Computed values

1. ZrTi2N3 (space group P-3m1): BLYP D(E) averaged from about 0.2 eV below to about 0.2 eV above E_F 0.379 states/eV per atom
2. TiZr2N3 (10-10) surface (space group #164), 10.9 Å film: DFT-PBEsol surface energy per unit area 2.87 J/m2
3. Hf3Si3N8 (space group #146), C on the N site (next to 2 Si), 1 in 16: DFT-PBEsol (remark: doubtful: it includes the strain energy of another functional's geometry) energy of substitution 3.71 eV
4. VTaN2 (11-20) surface (space group #187), 5.7 Å film: DFT-PBE D(E) averaged from about 0.2 eV below to about 0.2 eV above E_F 0.746 states/eV per atom
5. SnGeSi (space group #156): DFT (LDA) D(E) averaged from about 0.4 eV below to about 0.4 eV above E_F 0.078 states/eV per atom
6. PdCoFe2 (110) surface (space group #123), 5.7 Å film: PET-OMat-S (machine-learned potential) surface energy per unit area 2.00 J/m2
7. yttrium monoaluminate (YAlO3), slab cut parallel to the (11-20) plane, about 8 Å thick (on the ordered crystal's own axes), with S for the outermost O: DFT-PBEsol EA 4.36 eV
8. Zn2BeTe3 (space group #44): DFT-r2SCAN cell volume per atom 26.5 Å3/atom
9. ordered AlAs0.5P0.5 (010) surface (space group #26), 20.4 Å film: DFT-PBE (remark: doubtful: it includes the strain energy of another functional's geometry) surface energy per unit area 0.66 J/m2
10. Zn2CuAg (110) surface (space group #123), 4.3 Å film: PBE+D3 (remark: doubtful) D(E) averaged from about 0.2 eV below to about 0.2 eV above E_F 0.366 states/eV per atom
11. Zr2Ti2VN5 (space group Imm2): DFT (LDA) D(E) averaged from about 0.2 eV below to about 0.2 eV above E_F 0.522 states/eV per atom, largest single-site spin moment (m_max) 0.000 μ_B
12. ordered Rb0.5K0.5Cl (110) surface (space group #123), 16.4 Å film: DFT-PBE average nearest-neighbor distance ⟨d_NN⟩ 3.228 Å, slab thickness d between the centres of the outermost atoms 13.26 Å, shortest nearest-neighbor distance 3.156 Å
13. ordered SnS1.5Se0.5 (space group #8): HSE06@PBE theoretical energy gap 1.81 eV
14. Si3GeSn2 (100) surface (space group #119), 4.1 Å film, hydrogen-capped: MACE-MPA-0 (machine-learned potential) γ (relative to bulk and molecular H2) 0.176 J/m2
15. zinc-blende Sn0.5Ge0.5 (110) surface, 6.5 Å film, hydrogen-capped: DFT-PBEsol EA 3.67 eV
16. In4As2PSb (space group P-42m): DFT-PBEsol longitudinal wave speed c_L in a polycrystal 3.996 km/s, polycrystalline transverse sound velocity 2.135 km/s, Θ_D (elastic) 231.0 K